{"compound": "triclinic RbTlIn₂Se₂", "space_group": "P1̄", "method": "SOGGA", "remark": "doubtful: the cell and its end members may not have kept one structure", "mixing enthalpy with respect to Cmcm RbInSe and Cmcm TlInSe [meV/atom]": -17.85}
{"compound": "monoclinic RbTl₃In₄Se₄", "space_group": "Cm", "method": "HSE06", "remark": "doubtful: the cell and its end members may not have kept one structure", "mixing enthalpy with respect to Cmcm RbInSe and Cmcm TlInSe [meV/atom]": -5.176}